DFT results

Ga2BSb3 (Imm2, orthorhombic) by PET-MAD-S 1.6 (machine-learned potential) -> mean atomic volume 24.8 Å3/atom
Ag3AuTeSe (Cm) by rVV10 -> hole conductivity effective mass (directional harmonic mean) 0.326 m₀, highest Γ-point phonon frequency of the simulation cell 206.7 cm^-1
Sc2GeS (P63/mmc) by HSE06 -> formation energy per atom -1.45 eV per atom
MgIn2SnAs4 (I-42m), +1% biaxial strain in the (001) plane by LDA (remark: doubtful: the gap is so narrow that the bands may be crossed or inverted) -> computed bandgap 0.06 eV
intermetallic Ti2RhPtGa2 (P-6m2, hexagonal), biaxial ε∥ = +1.6%, (0001) plane by LAK -> density of states within about 0.2 eV of the Fermi energy 0.515 states/eV per atom
Li4AgAu3Se4 (lithium silver gold selenide) (C2/m, monoclinic) by PBEsol -> effective mass of electrons 0.27 m₀
CaAuMnSi2 (calcium gold manganese silicide) (I-4m2, tetragonal) by PBEsol -> mean atomic volume 17.4 Å3/atom
intermetallic CaMgAu2Sn (I-4m2, tetragonal), lattice fixed to that of SrMgAu2Sn by PBEsol -> density of states within about 0.2 eV of the Fermi energy 0.527 states/eV per atom
TaNiSi (tantalum nickel silicide) (F-43m, cubic) by LDA -> formation energy per atom -0.41 eV per atom
intermetallic NbVMo2 (P4/mmm, tetragonal) by r²SCAN+rVV10 -> density of states within about 0.2 eV of the Fermi energy 0.661 states/eV per atom, average vF 6.834 10⁵ m/s
CdZn4S2Te3 (R3m, rhombohedral), biaxial ε∥ = -1.6%, (10-10) plane by WC -> computed bandgap 0.48 eV
MoPt2-type VPt2 (Immm, orthorhombic), biaxial ε∥ = -2.25%, (010) plane by r²SCAN -> maximum distance from V to its first-shell neighbors 2.759 Å, ε⊥ (normal to the (010) plane) 2.652 %